PBE+D3(BJ) gives a sheet of Bi2Te2S (R3m) (1 layer) a cleavage energy of 0.46 J/m².
PBE gives a neutral Se-on-S antisite (site 1 of 3) in Pt3TeS3Se2 (Cm) (27-atom cell, from the pure elements) (remark: doubtful: it includes the strain energy of another functional's geometry) a formation energy of 0.08 eV.